[PET-OMAD-S (machine-learned potential)] 2H-silicon carbide (space group #186), initial structure: wurtzite: energy difference ΔE with respect to the R3m phase = 4.34 meV/atom